compound	system	theory	remark	infrared band strength per cell for out-of-plane polarisation [km/mol]
p(2×2) buckled-dimer reconstruction of clean Si(100)	band of the Si-N stretch of N bonded to two C, Hf and Si (mixed with the skeletal bend at N bonded to two C, Hf and Si; one mode per cell) at the reacting site after the step Hf(NEtMe)4 → Hf(NEtMe)3* + NEtMe*, 1.2 nm² surface cell	DFT (PBEsol)	not checked against measurements; the product may have lower forms	5.0
amorphous SiO2 with 4.1 OH per nm²	band of the antisymmetric Si-O stretch of O bonded to two Si (one mode per cell) at the reacting site after the step O-H* + Si2Cl6 → O-Si(SiCl3)Cl2* + HCl (SiCl3 = trichlorosilyl), 1.5 nm² cell	rev-vdW-DF2	not checked against measurements; one small patch, and a learned potential made the glass; the product may have lower forms	310
β-Si3N4(0001) with 6.0 NH2 and 6.0 NH per nm²	band of the symmetric C-H stretch of CH3 bonded to C (3 modes per cell) at the reacting site after the step N-H* + Hf(NEtMe)4 → N-Hf(NEtMe)3* + HNEtMe, 1.5 nm² cell	rev-vdW-DF2	not checked against measurements; the product may have lower forms	19